Simulation summary

We ran r2SCAN on HSE06 geometries on interstitial titanium (Ti_{i}) in β-Si3N4 (charge 0, spin 1, about Ci symmetry, nucleus: Si with 4 N at 1.73 to 1.74 Å, 3.47 Å from the atom with the most spin, mean of 2 alike, the lower in isotropic coupling's size of 2 such) (remark: this charge is never the stable one; the isotropic part lacks core polarization) and found that its A_iso(²⁹Si) is -1.71 MHz and its ²⁹Si anisotropic hyperfine parameter b (with A∥ = a + 2b) is 0.60 MHz.

We ran PBEsol on HSE06 geometries on the vacancy–titanium complex (V_{Si}–Ti_{Si}) in 4H-SiC (4H polytype, charge -3, spin 1/2, on the hexagonal site of Si and the quasi-cubic site of Si, about C1 symmetry, nucleus: Si with 4 C at 1.83 to 1.90 Å, 1.83 Å from the atom with the most spin) (remark: the isotropic part lacks core polarization) and found that its A_iso(²⁹Si) is 20.7 MHz and its ²⁹Si anisotropic hyperfine parameter b (with A∥ = a + 2b) is 0.30 MHz.

We ran r2SCAN on HSE06 geometries on the vacancy–fluorine complex (V_{Si}–F_{O}) in alpha-quartz SiO2 in P3221, #154 (charge -2, spin 1/2, about C1 symmetry, nucleus: Si with 4 O at 1.58 to 1.66 Å, 3.54 Å from the atom with the most spin) (remark: HSE06, which gave the structure, may spread the hole too far; the isotropic part lacks core polarization) and found that its A_iso(²⁹Si) is -6.32 MHz and its ²⁹Si anisotropic hyperfine parameter b (with A∥ = a + 2b) is -4.49 MHz.

We ran HSE06 on interstitial scandium (Sc_{i}) in c-Si (charge +2, spin 1/2, about C3v symmetry, nucleus: Si with 4 Si at 2.35 to 2.47 Å and 1 Sc at 2.77 Å, 2.77 Å from the atom with the most spin, mean of 3 alike) (remark: the isotropic part lacks core polarization) and found that its A_iso(²⁹Si) is 6.77 MHz and its ²⁹Si anisotropic hyperfine parameter b (with A∥ = a + 2b) is -1.09 MHz.